r2SCAN+rVV10 run on InSb3 in Cmcm finished: states at Fermi level with spin-orbit coupling = 0.39 per eV per atom
r2SCAN+rVV10 run on MnInSn2Se4 in P2/m finished: states at Fermi level with spin-orbit coupling = 0.24 per eV per atom